DFT results

WSSe [R3m] by GFN1-xTB (tight binding) (remark: doubtful: it relaxed to a cell whose proportions differ from the given one's by over 8%) => volume per atom 17.5 Å³ per atom
nickel metasilicate [R-3], at the lattice parameters of NiGeO<sub>3</sub> by HSEsol => net magnetic moment μ 0.40 μB/atom
AgHg<sub>2</sub>InS<sub>4</sub> [I-42m], uniaxially strained by +2% along [001] by SOGGA => volume per atom 24.4 Å³ per atom
ordered In<sub>0.875</sub>Al<sub>0.125</sub> [P-6m2] by PET-MAD-S 1.6 (machine-learned potential) => volume per atom 24.9 Å³ per atom